Simulation summary

an N vacancy with added F near the interface of Si3N4 on the polar faces of GaN, 1.5 Å into the amorphous Si3N4 from interface 1, the Ga face, (0001), of GaN against Si3N4
functional: HISS
remark: one site in one model; a metastable level in HSE06; the defect moves or rebonds away from this site; the same calculation in HSE06 missed its lab check
transition level above valence band of GaN (+2/+1): 2.57 eV
transition level above valence band of GaN (+1/0): 1.37 eV

O vacancy with added Cl near the interface of SiO2 on the polar faces of GaN, SiO2/GaN interface #1 (Ga-polar, (0001)), 0.7 Å on the amorphous SiO2 side
functional: HISS
remark: one site in one model; a metastable level in HSE06; includes a wider rearrangement of the stack; the same calculation in HSE06 missed its lab check
transition level above valence band of GaN (0/-1): 2.99 eV